Calculated properties

gas-phase formation of W(SiCl3)F5 and HF from WF6 and SiHCl3 by silylation; ωB97X-D3(BJ); Δ_rS(298 K, 1 bar): 5.0 J/(mol K); ΔZPE of reaction: -3.2 kJ/mol
gas-phase reaction Ru(cyclo[CHCHCHCHN])(EtCp) + SiF(OSiH3)3 → Ru(EtCp)F + Si(OSiH3)3(cyclo[NCHCHCHCH]), second reactant: a molecular model of a fluoride; surface modeled: silica; ωB97X-D3(BJ); Δ_rS(298 K, 1 bar): 38.4 J/(mol K); ΔZPE of reaction: -4.0 kJ/mol
the gas-phase abstraction Ir(EtCp)(cod) + CH3 → Ir(cyclo[C(CHCH3)CHCHCHCH])(cod) + CH4, cod: 1,5-cyclooctadiene; ωB97X-D3(BJ); Δ_rS(298 K, 1 bar): 2.9 J/(mol K); ΔZPE of reaction: 2.0 kJ/mol
the gas-phase ligand exchange CuCl + AlH3 → CuH + AlH2Cl; ωB97X-D3(BJ); Δ_rS(298 K, 1 bar): 4.7 J/(mol K); ΔZPE of reaction: -1.5 kJ/mol
the gas-phase abstraction Ru(EtCp)(dmpd) + CH3 → Ru(CH3C(CH2)CHC(CH2)CH2)(EtCp) + CH4, dmpd: 2,4-dimethylpentadienyl; ωB97X-D3(BJ); Δ_rS(298 K, 1 bar): 0.6 J/(mol K); ΔZPE of reaction: 3.3 kJ/mol
protonolysis reaction ScBr3(g) + HCl(g) → ScBr2Cl(g) + HBr(g); ωB97X-D3(BJ); Δ_rS(298 K, 1 bar): 11.8 J/(mol K); ΔZPE of reaction: -1.0 kJ/mol
gas-phase ligand exchange Pt(MeCp)(CH3)3 + AlH3 → PtH(CH3)3 + AlH2(MeCp); ωB97X-D3(BJ) (remark: a species has a lower, rearranged form); Δ_rS(298 K, 1 bar): 48.1 J/(mol K); ΔZPE of reaction: 1.5 kJ/mol
MoBr4 + Si2H6 → MoHBr3 + SiH3SiH2Br (gas-phase ligand exchange); ωB97X-D3(BJ); Δ_rS(298 K, 1 bar): 34.2 J/(mol K); ΔZPE of reaction: -0.4 kJ/mol
gas-phase oxidative addition of HI to Pt(CH2CHCH2)2 to form PtH(CH2CHCH2)2I; ωB97X-D3(BJ) (remark: a species has a lower, rearranged form); Δ_rS(298 K, 1 bar): -140.8 J/(mol K); ΔZPE of reaction: 14.7 kJ/mol
Ni(tmeda)Cl2 + SiH2Cl2 → NiH(tmeda)Cl + SiHCl3 ligand-transfer reaction in the gas phase, tmeda: tetramethylethylenediamine; ωB97X-D3(BJ) (remark: a ground state's spin is unsure); Δ_rS(298 K, 1 bar): 4.4 J/(mol K); ΔZPE of reaction: -4.4 kJ/mol
gas-phase ligand exchange NiCp2 + Al(CH3)3 → Ni(CH3)Cp + Al(CH3)2Cp; ωB97X-D3(BJ); Δ_rS(298 K, 1 bar): 40.2 J/(mol K); ΔZPE of reaction: 1.3 kJ/mol
gas-phase ligand exchange Mo(CH2CHCH2)Cp(CO)2 + BH3 → MoHCp(CO)2 + BH2CH2CHCH2; ωB97X-D3(BJ); Δ_rS(298 K, 1 bar): 54.3 J/(mol K); ΔZPE of reaction: 1.2 kJ/mol
gas-phase reaction Mo(cyclo[CH2CHCHCHCHCHCH])(CO)2 + B(OH)(OSiH3)2 → MoH(cyclo[CH2CHCHCHCHCHCH])(OB(OSiH3)2)(CO)2, second reactant: a molecular model of boron's hydroxyl; surface modeled: silica; ωB97X-D3(BJ); Δ_rS(298 K, 1 bar): -192.1 J/(mol K); ΔZPE of reaction: -3.3 kJ/mol
protonolysis reaction Co(CH2CHCH2)(CO)3(g) + CH3OH(g) → Co(CH3O)(CO)3(g) + CH3CHCH2(g); ωB97X-D3(BJ); Δ_rS(298 K, 1 bar): 73.4 J/(mol K); ΔZPE of reaction: -12.4 kJ/mol
gas-phase reaction WF6 + Si(NH2)4 → W(NHSi(NH2)3)F5 + HF, second reactant: a molecular model of an amino group; surface modeled: silicon nitride; ωB97X-D3(BJ); Δ_rS(298 K, 1 bar): 9.7 J/(mol K); ΔZPE of reaction: -9.3 kJ/mol
gas-phase ligand exchange Zn(CH3)2 + Zn(C2H5)2 → Zn(C2H5)(CH3) + Zn(C2H5)(CH3); ωB97X-D3(BJ); Δ_rS(298 K, 1 bar): 18.0 J/(mol K); ΔZPE of reaction: 0.1 kJ/mol
gas-phase formation of Ta(SiH3)I4 and SiH3I from TaI5 and Si2H6 by silylation; ωB97X-D3(BJ); Δ_rS(298 K, 1 bar): 16.1 J/(mol K); ΔZPE of reaction: 2.9 kJ/mol
gas-phase reaction MoO2Br2 + SiF(OH)(OSiH3)2 → MoO2(OSiF(OSiH3)2)Br + HBr, second reactant: a molecular model of a silanol beside a fluoride; surface modeled: silica; ωB97X-D3(BJ); Δ_rS(298 K, 1 bar): -57.8 J/(mol K); ΔZPE of reaction: -8.0 kJ/mol
AlH(CH3)2 + SiH2I2 → AlH(CH3)I + SiH2ICH3 (gas-phase ligand exchange); ωB97X-D3(BJ); Δ_rS(298 K, 1 bar): 3.7 J/(mol K); ΔZPE of reaction: 5.0 kJ/mol
gas-phase reaction Si(CH3)2(N(CH3)2)2 + cyclo[NHSiH2NHSiH2] → Si(CH3)2(N(CH3)2)(NHSiH2NHSiH2N(CH3)2), second reactant: a molecular model of a silazane ring of two Si; surface modeled: silicon nitride; ωB97X-D3(BJ) (remark: a structure keeps a stray imaginary mode); Δ_rS(298 K, 1 bar): -170.1 J/(mol K); ΔZPE of reaction: 7.7 kJ/mol
the gas-phase reaction MoCl5 + Si(OH)2(OSiH3)2 → Mo(OSi(OH)(OSiH3)2)Cl4 + HCl, second reactant: a molecular model of a geminal silanol; surface modeled: silica; ωB97X-D3(BJ); Δ_rS(298 K, 1 bar): -56.8 J/(mol K); ΔZPE of reaction: -7.7 kJ/mol
gas-phase reaction of NbF5 with HN(CH3)2 to form Nb(N(CH3)2)F4 by proton transfer and HF elimination; ωB97X-D3(BJ); Δ_rS(298 K, 1 bar): -7.7 J/(mol K); ΔZPE of reaction: -9.3 kJ/mol
BBr3 + Zn(C2H5)2 → BBr2CH2CH3 + Zn(C2H5)Br (gas-phase ligand exchange); ωB97X-D3(BJ); Δ_rS(298 K, 1 bar): 3.2 J/(mol K); ΔZPE of reaction: 4.6 kJ/mol
MoBr4 + AlH3 → MoHBr3 + AlH2Br (gas-phase ligand exchange); ωB97X-D3(BJ); Δ_rS(298 K, 1 bar): 33.4 J/(mol K); ΔZPE of reaction: 4.0 kJ/mol